First-principles data

- Sm30O46 (C2/m): r2SCAN density ρ 7.80 g/cm³, energy relative to competing phases 26 meV atom⁻¹
- FeRbTe2 (C2/m): r2SCAN+rVV10 density ρ 4.79 g/cm³, energy relative to competing phases 9 meV atom⁻¹, cohesive energy 3.31 eV per atom
- Rh3Zr (P63/mmc): r2SCAN density ρ 10.88 g/cm³, energy relative to competing phases 31 meV atom⁻¹, cohesive energy 6.21 eV per atom, density of states at the Fermi level 0.74 per eV per atom
- KV5S8 (Cm): r2SCAN density ρ 3.57 g/cm³, energy relative to competing phases -8 meV atom⁻¹, cohesive energy 4.71 eV per atom
- CoCaF5 (C2/c): r2SCAN+U density ρ 3.24 g/cm³, energy relative to competing phases -12 meV atom⁻¹
- CaCdSe2O6 (R-3): r2SCAN density ρ 4.74 g/cm³, cohesive energy 3.97 eV per atom
- AgBiSn2Se4 (P2/m): HSEsol density ρ 7.22 g/cm³, energy relative to competing phases 46 meV atom⁻¹
- RuTiO4 (Pbcn): r2SCAN+U density ρ 5.64 g/cm³, energy relative to competing phases 45 meV atom⁻¹